Calculated properties

* wurtzite GaN (P6₃mc, hexagonal), strontium atom occupying a gallium lattice site (SrGa), charge +1, spin 1, about Cs symmetry, nucleus: Ga with 4 N at 1.91 to 1.96 Å, 1.96 Å from the atom with the most spin, mean of 2 alike: r²SCAN on HSE06 geometries nuclear quadrupole coupling constant (NQCC) of gallium-69 19.2 MHz, site spin magnetisation (Voronoi-cell integration) -0.008 electrons